First-principles data

At the HSE06 level, LiCaGaF6(11-20) surface (space group P312) (t_film = 7.6 Å) shows a surface formation energy of 0.64 J m⁻².